| Crystal | Case | Theory | Remark | Core-level Ru 3d5/2 binding energy (from the Fermi level, calibrated to one measured line) [eV] | Core-level Ru 3d5/2 binding-energy shift (relative to the substrate's own line) [eV] |
|---|---|---|---|---|---|
| Ru(0001) slab with an ordered (2×2) overlayer of O adatoms in threefold hcp positions (¼ monolayer) | surface Ru atom (bonded to 9 Ru, and to P of the adsorbate; 1.2 Å below the adsorbate-free surface's top heavy atom) beside intact adsorbed PH3, coverage 0.99 × 10¹⁴ cm⁻² | PBEsol ΔSCF on r2SCAN+rVV10 geometries | its lab check passed, but had no case like this; at best metastable, as a reacted form is lower | 279.65 | -0.34 |